DFT results

r²SCAN ΔSCF on r²SCAN+rVV10 geometries predicts that a surface Al atom (bonded to 3 O, and to O of the adsorbate; 0.3 Å above the adsorbate-free surface's top heavy atom) beside intact adsorbed COS on bare (0001) surface of α-Al2O3 (coverage 0.73 per nm²) (remark: its lab check passed, but had no case like this; its calibration, in a metal, may not carry over) has a core-level Al 2p3/2 binding energy (from the vacuum level of the adsorbate-free surface, calibrated to one measured line) of 78.91 eV.
RPBE ΔSCF on r²SCAN+rVV10 geometries predicts that a surface Al atom (bonded to 6 Al, and to Cl and Ti of the adsorbate; 0.3 Å above the adsorbate-free surface's top heavy atom) beside the adsorbed product of the step TiCl4 → TiCl3* + Cl* on bare Al(111) (coverage 0.91 per nm²) (remark: its lab check passed, but had no case like this; the product may have lower forms) has a core-level Al 2p3/2 binding energy (from the Fermi level, calibrated to one measured line) of 73.13 eV and a core-level Al 2p3/2 binding-energy shift (relative to the substrate's own line) of 0.48 eV.
PBEsol ΔSCF on r²SCAN+rVV10 geometries gives a surface Al atom (bonded to 3 N, and to Cl of the adsorbate; 0.1 Å below the adsorbate-free surface's top heavy atom) beside intact adsorbed Cl2 on bare (10-10) face of AlN (coverage 1.08 per nm²) (remark: its lab check passed, but had no case like this; its calibration, in a metal, may not carry over; at best metastable, as a reacted form is lower) a core-level Al 2p3/2 binding energy (from the vacuum level of the adsorbate-free surface, calibrated to one measured line) of 78.26 eV.